Calculated properties

Formula; System; Theory; Remark; Result
Cp adsorbed on Co/Si-terminated CoSi(100); -; r2SCAN+rVV10//rev-vdW-DF2; "the same calculation in rev-vdW-DF2 missed its lab check; the slab's lower magnetic state isn't used"; formation energy w.r.t. CH4(g) + H2(g) 5.42 eV
N(CH3)2 adsorbed on Cu(111); -; r2SCAN+rVV10//rev-vdW-DF2; the same calculation in rev-vdW-DF2 missed its lab check; formation energy relative to CH4(g), NH3(g) and H2(g) 1.95 eV
Ru(CH3C(CH)C(CH2)CH3) adsorbed on Ru/Si-terminated CsCl-type RuSi(110); -; rev-vdW-DF2; this method missed its lab check; energy of formation from Ru(s), CH4(g) and H2(g) 5.86 eV
BO adsorbed on the Si-terminated (112) surface of tetragonal MoSi2; -; rev-vdW-DF2; this method missed its lab check; formation energy relative to BH3(g), H2O(g) and H2(g) -1.66 eV
amorphous gallium zinc oxide (Ga:Zn = 5:1 in atomic ratio) with interstitial hydrogen; mean over 3 sites with 2 Ga + 1 Zn around the hydroxyl's O, Fermi level at the conduction band minimum, against ½H2; HSE06 hybrid DFT; "a learned potential made the glass; not checked against measurements"; defect formation energy, q = +1 0.23 eV
cyclo[C(CH2CH3)CH2CH2CH2CH2CH2] adsorbed on Ru(0001); -; rev-vdW-DF2; this method missed its lab check; formation energy w.r.t. CH4(g) + H2(g) 4.79 eV
interstitial H near the interface of nitrided SiO2 on 4H-SiC(11-20); 6.8 Å into the 4H-SiC from interface 2, bonded to 1 C at charge +1, bonded to 4 Si at charge -1, Fermi level at the VBM of 4H-SiC, against H2 molecules; r2SCAN meta-GGA; "one site in one model; not checked against measurements"; "formation energy (q = +1) 1.06 eV; formation energy (q = 0) 2.98 eV; formation energy (q = -1) 3.83 eV"
F-precovered Ir(111) (7.8 F per nm²) with adsorbed BH2; 1.03 nm² cell; optB88-vdW//rev-vdW-DF2; the same calculation in rev-vdW-DF2 missed its lab check on clean surfaces; "formation energy w.r.t. BH3(g) + H2(g) -2.05 eV; E_ads − E_ads(clean surface), positive if weaker -0.02 eV"
Ni(CO) adsorbed on the Ni (111) facet; -; optB88-vdW//rev-vdW-DF2; the same calculation in rev-vdW-DF2 missed its lab check; formation energy referenced to solid Ni and gas-phase CH4, H2O and H2 1.87 eV
cyclo[SiSiSi] adsorbed on Mo(321); -; r2SCAN+rVV10//rev-vdW-DF2; "the same calculation in rev-vdW-DF2 missed its lab check; an adsorbate's atoms are at most weakly bonded to each other"; formation energy w.r.t. SiH4(g) + H2(g) -3.77 eV
adsorbed Ta(HF)(NH)F on ε-TaN(10-11) (N termination); -; rev-vdW-DF2; this method missed its lab check; formation energy referenced to solid Ta and gas-phase HF, NH3 and H2 -3.75 eV
C(ads) on tetragonal WSi2(112), Si-terminated; -; rev-vdW-DF2; "this method missed its lab check; the surface itself rearranges"; formation energy w.r.t. CH4(g) + H2(g) 2.14 eV